Crystal & Space group & System & Functional & Result \\
\hline
V$_{4}$Pd$_{4}$AgAu$_{3}$ & C2, no. 5 & under biaxial strain of -1% in the (001) plane & MACE-MPA-0 (machine-learned potential) & volume 15.3 Å³/atom \\
ordered MgSe$_{0.75}$S$_{0.25}$ & P-43m, no. 215 & - & HSE06 & calculated band gap 3.74 eV \\
Be4FeGe & F-43m & - & PBEsol & calculated band gap 0.00 eV \\
ordered ZnSiP$_{0.5}$SbAs$_{0.5}$ & P1, no. 1 & 67% unlike-species pairs, P1 ordering & PBEsol & volume 23.3 Å³/atom \\